{"compound": "Cs2SCl4Br2", "space_group": "#139", "method": "DD-RSH-CAM", "theoretical Eg^dir [eV]": 4.123}
{"compound": "Ti6C3S2", "space_group": "#12", "system": "under biaxial strain of +2% in the (100) plane, other dimensions fixed", "method": "MACE-MPA-0 (machine-learned potential)", "energy relative to the unstrained structure [meV/atom]": 9.706, "mean in-plane stress σ∥ (positive = tensile) [GPa]": 5.615}